Simulation summary

crystal	symmetry	case	theory	remark	result
Be<sub>2</sub>SnSiAs<sub>4</sub>	I-4	-	r2SCAN	-	net spin moment 0.00 μ_B/atom
cesium manganese iron oxide Cs<sub>4</sub>MnFe<sub>3</sub>O<sub>8</sub>	P2<sub>1</sub>2<sub>1</sub>2	-	HSE06	-	E<sub>form</sub> -1.71 eV/atom
Fe<sub>2</sub>VO<sub>4</sub>F	I4<sub>1</sub>/amd	-	HSE06	-	HSE06 mean altermagnetic band splitting 0.139 eV
molybdenum manganese carbide Mo<sub>3</sub>Mn<sub>2</sub>C	P2<sub>1</sub>	-	r2SCAN	-	B<sub>0</sub> 118 GPa
CrNb2O3	P4/mmm	-	r2SCAN	-	net spin moment 0.00 μ_B/atom
yttrium platinum titanium telluride YPtTiTe<sub>5</sub>	P2<sub>1</sub>/m	-	r²SCAN+rVV10	the magnetic order is undecided	net spin moment 0.01 μ_B/atom
Zr<sub>2</sub>CI<sub>2</sub>	R-3m	(0001) surface	r²SCAN+rVV10	-	surface energy 0.16 J/m^2
CsRb2Ag3Bi2	R-3m	-	r2SCAN	-	E<sub>form</sub> -0.35 eV/atom
Ti<sub>3</sub>BO	Pnma	(1 1 1) surface	r2SCAN	-	surface energy 2.50 J/m^2
MgSnN2	R-3m	-	r2SCAN	-	net spin moment 0.00 μ_B/atom
MgSnP2	Pbam	-	r2SCAN	-	atomic volume 25.4 Å³/atom
silver cadmium oxide Ag<sub>2</sub>CdO<sub>4</sub>	I4<sub>1</sub>/a	gap: HSE06, wavelength: 589, thickness: 500	r²SCAN with independent particles and HSE06's gap, at 589 nm	-	refractive index at 589 nm (for photon energies below the direct gap) 3.22; birefringence at 589 nm (if below the direct band gap) 0.395